{"compound": "NiCoSi", "space_group": "P4/nmm", "method": "MACE-MPA-0 (machine-learned potential)", "bulk elastic modulus [GPa]": 183}
{"compound": "SnSi4C", "space_group": "Imm2", "system": "under biaxial strain of -3.6% in the (001) plane, other dimensions fixed", "method": "rSCAN", "density of states within about 0.2 eV of the Fermi energy [states/eV per atom]": 0.190}